Simulation summary

formula; space group; case; theory; remark; result
Ag2CdGeO4; I-4; (101) surface; DFT (r2SCAN); -; surface energy 0.52 J/m2
CaAu6Bi2; No. 156; -; DFT (r2SCAN); -; "width of the hyperbolic range of photon energy 0.00 eV; chroma C* 3; lightness L* 82; redness a* -2; yellowness b* 2; least plasma energy over polarisations 1.82 eV"
scheelite-type calcium selenate; -; -; G0W0 with the Bethe-Salpeter equation (from r2SCAN); -; "calculated optical gap by G0W0 and the Bethe-Salpeter equation 6.03 eV; energy of the lowest direct exciton by G0W0 and the Bethe-Salpeter equation 6.07 eV; calculated binding energy of the exciton that the optical gap counts 1.28 eV"
Al6Ge5; No. 167; -; Boltzmann equation in r2SCAN; -; "share of the lattice thermal conductivity that is tunnelling between modes at 300 K by the Boltzmann equation in r2SCAN 4.26 %; ratio of the lattice thermal conductivity in r2SCAN at 300 K in the best direction to that in the worst 1.13; lattice thermal conductivity in r2SCAN at 300 K in the worst direction 6.21 W/(m K); mean width of the phonons, as a share of their frequency, in r2SCAN at 300 K 1.9 %; mean lattice thermal conductivity at 300 K by the Boltzmann equation in r2SCAN 6.48 W/(m K)"
MgMn2(PO4)2F2; P-1; -; r2SCAN+U; -; calculated band gap 1.74 eV
SrWN3; No. 14; -; DD-RSH-CAM with spin-orbit coupling; -; calculated excess of the least direct gap over the band gap by DD-RSH-CAM 0.30 eV
PrZrIr; Pnma; -; DFT (r2SCAN); 4f moments left out; magnetic moment 0.00 μB/atom
Be2(BO3)F; No. 167; -; DFT (r2SCAN); -; bulk modulus 132 GPa